Computed values

LiMn₄O₈ (P2₁2₁2₁, orthorhombic) by r2SCAN+U => theoretical density 4.31 g/cc, energy above the convex hull of competing phases 33 meV per atom